## trigonal In2Al4P3Bi3 (P3m1)
OFR2 results
mean density of states in a window of roughly ±0.4 eV centred on E_F: 0.142 states/eV per atom

## trigonal InB5P3Sb3 (P3m1)
GGA-PBEsol results
mean density of states in a window of roughly ±0.4 eV centred on E_F: 0.157 states/eV per atom
elastic constant C11: 185.0 GPa
elastic constant C12: 80.78 GPa
elastic constant C13: 15.96 GPa
elastic constant C33: 99.41 GPa
elastic constant C44: -10.80 GPa

## cubic lanthanum gallium iron oxide (La6GaFeO2) (Fm-3m)
LDA+U results
remark: not the ground state
mean density of states in a window of roughly ±0.4 eV centred on E_F: 0.964 states/eV per atom
spin polarization P close to the Fermi level: -23.36 %
maximum atom-resolved spin moment: 3.752 μ_B

## trigonal Pt5S3Se5Te2 (P3m1)
r²SCAN+rVV10 results
mean density of states in a window of roughly ±0.4 eV centred on E_F: 0.241 states/eV per atom

## In2AsP (P4/mmm)
HSE results
mean density of states in a window of roughly ±0.4 eV centred on E_F: 0.377 states/eV per atom
highest zone-center phonon frequency of the computed cell: 234.8 cm-1
mixing energy relative to InP and InAs in the Fm-3m structure: 13.56 meV atom⁻¹

## rhombohedral vanadium tungsten oxide (V6WO12) (R-3), at the lattice parameters of In6WO12
DFT-LDA results
mean density of states in a window of roughly ±0.4 eV centred on E_F: 0.806 states/eV per atom
spin polarization P close to the Fermi level: 99.79 %
maximum atom-resolved spin moment: 1.986 μ_B

## orthorhombic manganese carbide (Mn2C) (Pnnm)
GGA-PBEsol results
mean density of states in a window of roughly ±0.4 eV centred on E_F: 1.154 states/eV per atom
spin polarization P close to the Fermi level: 33.16 %
highest zone-center phonon frequency of the computed cell: 734.7 cm-1
maximum atom-resolved spin moment: 1.377 μ_B

## rhombohedral chromium tungsten chloride (CrWCl6) (R-3)
GGA-PBEsol results
remark: not the ground state
mean density of states in a window of roughly ±0.4 eV centred on E_F: 0.631 states/eV per atom
spin polarization P close to the Fermi level: -24.81 %
maximum atom-resolved spin moment: 2.848 μ_B

## Ga4Al2N4SbP (Cm)
HSE results
mean density of states in a window of roughly ±0.4 eV centred on E_F: 0.043 states/eV per atom

## Sc6Ag4AlIn (I4/mmm), on the lattice of Sc6Cu4AlIn
r²SCAN+rVV10 results
mean density of states in a window of roughly ±0.4 eV centred on E_F: 0.687 states/eV per atom

## In5GaS8 (I-4), -1% uniaxial strain along [110]
r²SCAN+D3(BJ)-ATM results
mean density of states in a window of roughly ±0.4 eV centred on E_F: 0.242 states/eV per atom
ΔE vs. the undeformed cell: 0.474 meV atom⁻¹
uniaxial stress (tension positive): -0.661 GPa

## tetragonal Hf3TiRh2 intermetallic (P4mm)
GGA-PBEsol results
mean density of states in a window of roughly ±0.4 eV centred on E_F: 0.781 states/eV per atom
highest zone-center phonon frequency of the computed cell: 265.2 cm-1